We ran r2SCAN+rVV10 on ZnSb2 (P4_32_12, no. 96) and found that its bulk modulus is 47 GPa.

When Ca2PdZn6 (P-3m1, no. 164) is calculated with r²SCAN, the reflectance (450 nm) is 71 %, the reflectance (550 nm) is 78 %, the reflectance (633 nm) is 78 % and the reflectance (650 nm) is 78 %.

We ran r²SCAN on β-Gd2B4O9 and found that its mean Bader charge (Gd) is 2.25 e, its mean Bader charge (B) is 2.43 e and its mean Bader charge (O) is -1.58 e.

We ran r²SCAN on Cu9Zn2Ga (P4/mmm) and found that its mean Bader basin volume (Cu) is 12.0 Å³, its mean Bader basin volume (Zn) is 11.7 Å³ and its mean Bader basin volume (Ga) is 12.7 Å³.